| Formula | Symmetry | Functional | Cell length a [Å] | Cell length c [Å] |
|---|---|---|---|---|
| CrMoNb3N5 | P3m1, no. 156 | GGA-PBEsol | 2.883 | 13.88 |